At the r²SCAN level, a free-standing (001) nanofilm (thickness 0.73 nm) of orthorhombic HfSi2 in Cmcm (4-atomic-layer film with current flowing along [100] at 300 K) (remark: not checked against measurements) shows a width-normalized ballistic conductance of 3.90 G₀/nm, a conductance per unit cross-section in the ballistic limit of 0.415 ×10¹⁵ S/m², a ratio of ballistic conductance per cross-sectional area to that of the bulk of 1.14 and an electrical conductivity normalized to the bulk value for the same constant relaxation time of 0.821.
According to r²SCAN, a free-standing (01-12) nanofilm (thickness 0.85 nm) of trigonal Pt2Al3 in P-3m1 (12-atomic-layer film with current flowing along [01-1-1] at 300 K) (remark: not checked against measurements) has a width-normalized ballistic conductance of 3.56 G₀/nm, a conductance per unit cross-section in the ballistic limit of 0.326 ×10¹⁵ S/m², a ratio of ballistic conductance per cross-sectional area to that of the bulk of 0.741 and an electrical conductivity normalized to the bulk value for the same constant relaxation time of 0.408.
At the r2SCAN on rescaled PBEsol geometries level, a free-standing 0.2 nm thick (111) film of Ni in Fm-3m (1 atomic layer, 300 K, current along [1-21]) (remark: not checked against measurements) shows a width-normalized ballistic conductance of 6.71 G₀/nm, a conductance per unit cross-section in the ballistic limit of 2.59 ×10¹⁵ S/m², a ratio of ballistic conductance per cross-sectional area to that of the bulk of 1.54, an electrical conductivity normalized to the bulk value for the same constant relaxation time of 2.04 and a majority-spin fraction of the ballistic conductance of 24 %.
According to RPBE on rescaled r2SCAN geometries, a free-standing (111) nanofilm (thickness 3.08 nm) of cubic Rh in Fm-3m (14 layers of atoms, upper face decorated with ordered hydrogen adatoms (8 nm⁻²), J ∥ [1-21], T = 300 K) (remark: not checked against measurements; functionals differ widely on its moments) has a width-normalized ballistic conductance of 66.8 G₀/nm, a conductance per unit cross-section in the ballistic limit of 1.66 ×10¹⁵ S/m², a ratio of ballistic conductance per cross-sectional area to that of the bulk of 0.736, an electrical conductivity normalized to the bulk value for the same constant relaxation time of 0.571 and a ballistic conductance relative to the clean film along the same crystal direction of 0.950.
According to r²SCAN, a free-standing (100) nanofilm (thickness 1.1 nm) of tetragonal CuAl2 in I4/mcm ([010] transport at 300 K, 11-atomic-layer slab with two Al-terminated surfaces, each cleaved 1.09 Å above the underlying Al layer, top side carrying an ordered N adlayer of 3.5 × 10¹⁴ atoms/cm²) (remark: not checked against measurements; partly reconstructed from the ideal cut) has a Sharvin conductance per width G_Sh/W at a Fermi-level offset of -0.2 eV of 8.19 G₀/nm, a Sharvin conductance per width G_Sh/W at a Fermi-level offset of -0.1 eV of 8.87 G₀/nm, a Sharvin conductance per width G_Sh/W at a Fermi-level offset of +0.1 eV of 7.75 G₀/nm and a Sharvin conductance per width G_Sh/W at a Fermi-level offset of +0.2 eV of 7.75 G₀/nm.
According to PBEsol on rescaled r2SCAN geometries, a free-standing (001) nanofilm (thickness 1.07 nm) of orthorhombic TiSi2 in Cmcm (6-atomic-layer film with current flowing along [1-10] at 300 K) (remark: not checked against measurements) has a width-normalized ballistic conductance of 4.12 G₀/nm, a conductance per unit cross-section in the ballistic limit of 0.300 ×10¹⁵ S/m², a ratio of ballistic conductance per cross-sectional area to that of the bulk of 1.19 and an electrical conductivity normalized to the bulk value for the same constant relaxation time of 1.33.
According to RPBE on rescaled r2SCAN geometries, a free-standing (111) nanofilm (thickness 1.09 nm) of cubic Al2Sc in Fd-3m (atomic layers: 9, termination: Al on Sc (both faces), unrelaxed first interlayer spacing: 1.64 Å, temperature: 300 K, current direction: [10-1]) (remark: not checked against measurements) has a Sharvin conductance per width G_Sh/W at a Fermi-level offset of -0.2 eV of 8.49 G₀/nm, a Sharvin conductance per width G_Sh/W at a Fermi-level offset of -0.1 eV of 7.54 G₀/nm, a Sharvin conductance per width G_Sh/W at a Fermi-level offset of +0.1 eV of 6.42 G₀/nm and a Sharvin conductance per width G_Sh/W at a Fermi-level offset of +0.2 eV of 4.91 G₀/nm.
At the PBEsol + non-self-consistent spin-orbit coupling on rescaled r2SCAN geometries level, a free-standing (10-10) nanofilm (thickness 0.71 nm) of trigonal Ta2N in P-3m1 (8 atomic layers, symmetric Ta termination, as-cut d_12 = 0.89 Å to the subsurface Ta layer, T = 300 K, I ∥ [1-210]) (remark: not checked against measurements; functionals differ widely on its moments) shows a width-normalized ballistic conductance of 6.58 G₀/nm, a conductance per unit cross-section in the ballistic limit of 0.721 ×10¹⁵ S/m², a ratio of ballistic conductance per cross-sectional area to that of the bulk of 1.10 and an electrical conductivity normalized to the bulk value for the same constant relaxation time of 0.580.
At the PBEsol on rescaled r2SCAN geometries level, a free-standing 0.57 nm thick (001) film of TaP in I41md (4 atomic layers, unlike faces with the top one Ta-terminated, with 9 F atoms/nm² adsorbed in an ordered layer on the top face, 300 K, current along the less conductive in-plane <100> axis) (remark: not checked against measurements) shows a Sharvin conductance per width G_Sh/W at a Fermi-level offset of -0.2 eV of 2.74 G₀/nm, a Sharvin conductance per width G_Sh/W at a Fermi-level offset of -0.1 eV of 2.49 G₀/nm, a Sharvin conductance per width G_Sh/W at a Fermi-level offset of +0.1 eV of 2.77 G₀/nm and a Sharvin conductance per width G_Sh/W at a Fermi-level offset of +0.2 eV of 2.50 G₀/nm.
According to r²SCAN, a free-standing 2.96 nm thick (101) film of Pt2Si in I4/mmm (27 atomic layers, both faces Pt-terminated and cut 0.82 Å above the next Si layer, 300 K, current along [010]) (remark: not checked against measurements) has a width-normalized ballistic conductance of 15.3 G₀/nm, a conductance per unit cross-section in the ballistic limit of 0.400 ×10¹⁵ S/m², a ratio of ballistic conductance per cross-sectional area to that of the bulk of 0.805 and an electrical conductivity normalized to the bulk value for the same constant relaxation time of 0.637.
According to r²SCAN, a free-standing (111) nanofilm (thickness 3.11 nm) of cubic Ir in Fm-3m (14 layers of atoms, upper face decorated with ordered fluorine adatoms (7.8 nm⁻²), J ∥ [1-21], T = 300 K) (remark: not checked against measurements) has a width-normalized ballistic conductance of 60.9 G₀/nm, a conductance per unit cross-section in the ballistic limit of 1.51 ×10¹⁵ S/m², a ratio of ballistic conductance per cross-sectional area to that of the bulk of 0.762, an electrical conductivity normalized to the bulk value for the same constant relaxation time of 0.600 and a ballistic conductance relative to the clean film along the same crystal direction of 0.895.
According to r²SCAN, a free-standing (110) nanofilm (thickness 1.14 nm) of tetragonal WSi2 in I4/mmm (5 layers of atoms, upper face decorated with ordered fluorine adatoms (5.6 nm⁻²), J ∥ [1-1-1], T = 300 K) (remark: not checked against measurements; magnetic here, unlike the bulk, perhaps spuriously; functionals differ widely on its moments) has a Sharvin conductance per width G_Sh/W at a Fermi-level offset of -0.2 eV of 5.38 G₀/nm, a Sharvin conductance per width G_Sh/W at a Fermi-level offset of -0.1 eV of 6.82 G₀/nm, a Sharvin conductance per width G_Sh/W at a Fermi-level offset of +0.1 eV of 5.47 G₀/nm and a Sharvin conductance per width G_Sh/W at a Fermi-level offset of +0.2 eV of 4.91 G₀/nm.
According to r²SCAN, a free-standing (10-11) nanofilm (thickness 1.78 nm) of hexagonal Ti in P63/mmc (conduction along [1-210] at 300 K, 16 layers of atoms, each face ending in Ti and cut 0.37 Å above the layer beneath) (remark: not checked against measurements; magnetic here, unlike the bulk, perhaps spuriously; functionals differ widely on its moments) has a width-normalized ballistic conductance of 11.4 G₀/nm, a conductance per unit cross-section in the ballistic limit of 0.497 ×10¹⁵ S/m², a ratio of ballistic conductance per cross-sectional area to that of the bulk of 0.813, an electrical conductivity normalized to the bulk value for the same constant relaxation time of 0.758 and a majority-spin fraction of the ballistic conductance of 46 %.
According to r²SCAN, a free-standing 1.82 nm thick (111) film of OsAl in Pm-3m (21 atomic layers, both faces Al-terminated, 300 K, current along [1-21]) (remark: not checked against measurements) has a Sharvin conductance per width G_Sh/W at a Fermi-level offset of -0.2 eV of 20.9 G₀/nm, a Sharvin conductance per width G_Sh/W at a Fermi-level offset of -0.1 eV of 20.2 G₀/nm, a Sharvin conductance per width G_Sh/W at a Fermi-level offset of +0.1 eV of 18.6 G₀/nm and a Sharvin conductance per width G_Sh/W at a Fermi-level offset of +0.2 eV of 17.4 G₀/nm.
At the PBEsol on rescaled r2SCAN geometries level, a free-standing (100) nanofilm (thickness 1.26 nm) of orthorhombic Cu3Al in Pmmn (a shorter than b, 6 atomic layers, 300 K, current along [010]) (remark: not checked against measurements) shows a width-normalized ballistic conductance of 14.3 G₀/nm, a conductance per unit cross-section in the ballistic limit of 0.886 ×10¹⁵ S/m², a ratio of ballistic conductance per cross-sectional area to that of the bulk of 0.922 and an electrical conductivity normalized to the bulk value for the same constant relaxation time of 0.776.
According to RPBE on rescaled r2SCAN geometries, a free-standing 1.13 nm thick (10-10) film of VSi2 in P6222 (17 atomic layers, both faces Si-terminated and cut 0.64 Å above the next Si layer, 300 K, current along [0001]) (remark: not checked against measurements; functionals differ widely on its moments) has a width-normalized ballistic conductance of 4.14 G₀/nm, a conductance per unit cross-section in the ballistic limit of 0.280 ×10¹⁵ S/m², a ratio of ballistic conductance per cross-sectional area to that of the bulk of 0.676, an electrical conductivity normalized to the bulk value for the same constant relaxation time of 0.287 and a majority-spin fraction of the ballistic conductance of 49 %.
According to PBEsol + non-self-consistent spin-orbit coupling on rescaled r2SCAN geometries, a free-standing (110) nanofilm (thickness 0.64 nm) of cubic AuAl2 in Fm-3m (3-atomic-layer film with current flowing along [001] at 300 K) (remark: not checked against measurements) has a Sharvin conductance per width G_Sh/W at a Fermi-level offset of -0.2 eV of 5.71 G₀/nm, a Sharvin conductance per width G_Sh/W at a Fermi-level offset of -0.1 eV of 5.90 G₀/nm, a Sharvin conductance per width G_Sh/W at a Fermi-level offset of +0.1 eV of 6.23 G₀/nm and a Sharvin conductance per width G_Sh/W at a Fermi-level offset of +0.2 eV of 5.48 G₀/nm.
According to r²SCAN, a free-standing (110) nanofilm (thickness 1.11 nm) of cubic TaC in Fm-3m (7-atomic-layer film with current flowing along [1-10] at 300 K) (remark: not checked against measurements) has a width-normalized ballistic conductance of 8.91 G₀/nm, a conductance per unit cross-section in the ballistic limit of 0.625 ×10¹⁵ S/m², a ratio of ballistic conductance per cross-sectional area to that of the bulk of 0.582 and an electrical conductivity normalized to the bulk value for the same constant relaxation time of 0.300.
According to PBEsol + non-self-consistent spin-orbit coupling on rescaled r2SCAN geometries, a free-standing 0.84 nm thick (110) film of ZrSi2 in Cmcm (14 atomic layers, both faces Si-terminated and cut 0.37 Å above the next Si layer, 300 K, current along [1-10]) (remark: not checked against measurements) has a width-normalized ballistic conductance of 2.81 G₀/nm, a conductance per unit cross-section in the ballistic limit of 0.263 ×10¹⁵ S/m², a ratio of ballistic conductance per cross-sectional area to that of the bulk of 1.09 and an electrical conductivity normalized to the bulk value for the same constant relaxation time of 0.568.
According to RPBE on rescaled r2SCAN geometries, a free-standing (111) nanofilm (thickness 1.24 nm) of cubic Cu in Fm-3m (6 layers of atoms, upper face decorated with ordered chlorine adatoms (9 nm⁻²), J ∥ [10-1], T = 300 K) (remark: not checked against measurements; the adsorbed atoms are so close that they probably repel and overlap) has a Sharvin conductance per width G_Sh/W at a Fermi-level offset of -0.2 eV of 15.2 G₀/nm, a Sharvin conductance per width G_Sh/W at a Fermi-level offset of -0.1 eV of 15.5 G₀/nm, a Sharvin conductance per width G_Sh/W at a Fermi-level offset of +0.1 eV of 14.8 G₀/nm and a Sharvin conductance per width G_Sh/W at a Fermi-level offset of +0.2 eV of 15.3 G₀/nm.
At the PBEsol + non-self-consistent spin-orbit coupling on rescaled r2SCAN geometries level, a free-standing (0001) nanofilm (thickness 1.08 nm) of hexagonal Os in P63/mmc (5 layers of atoms, upper face decorated with ordered oxygen adatoms (7.7 nm⁻²), J ∥ [11-20], T = 300 K) (remark: not checked against measurements) shows a Sharvin conductance per width G_Sh/W at a Fermi-level offset of -0.2 eV of 13.1 G₀/nm, a Sharvin conductance per width G_Sh/W at a Fermi-level offset of -0.1 eV of 13.8 G₀/nm, a Sharvin conductance per width G_Sh/W at a Fermi-level offset of +0.1 eV of 14.7 G₀/nm and a Sharvin conductance per width G_Sh/W at a Fermi-level offset of +0.2 eV of 15.4 G₀/nm.
According to PBEsol + non-self-consistent spin-orbit coupling on rescaled r2SCAN geometries, a free-standing (0001) nanofilm (thickness 0.67 nm) of hexagonal Re in P63/mmc (3-atomic-layer film with current flowing along [11-20] at 300 K) (remark: not checked against measurements) has a width-normalized ballistic conductance of 14.4 G₀/nm, a conductance per unit cross-section in the ballistic limit of 1.68 ×10¹⁵ S/m², a ratio of ballistic conductance per cross-sectional area to that of the bulk of 1.72 and an electrical conductivity normalized to the bulk value for the same constant relaxation time of 1.75.
At the RPBE on rescaled r2SCAN geometries level, a free-standing (10-10) nanofilm (thickness 1.11 nm) of trigonal Ni2Al3 in P-3m1 (10 atomic layers, Al-terminated on both sides, T = 300 K, transport along [0001]) (remark: not checked against measurements) shows a Sharvin conductance per width G_Sh/W at a Fermi-level offset of -0.2 eV of 4.89 G₀/nm, a Sharvin conductance per width G_Sh/W at a Fermi-level offset of -0.1 eV of 4.36 G₀/nm, a Sharvin conductance per width G_Sh/W at a Fermi-level offset of +0.1 eV of 5.39 G₀/nm and a Sharvin conductance per width G_Sh/W at a Fermi-level offset of +0.2 eV of 5.94 G₀/nm.
At the RPBE on rescaled r2SCAN geometries level, a free-standing (10-10) nanofilm (thickness 1.61 nm) of hexagonal TaSi2 in P6222 (23 atomic layers, symmetric Si termination, as-cut d_12 = 0.66 Å to the subsurface Si layer, T = 300 K, I ∥ [1-210]) (remark: not checked against measurements) shows a width-normalized ballistic conductance of 5.24 G₀/nm, a conductance per unit cross-section in the ballistic limit of 0.250 ×10¹⁵ S/m², a ratio of ballistic conductance per cross-sectional area to that of the bulk of 0.676 and an electrical conductivity normalized to the bulk value for the same constant relaxation time of 0.426.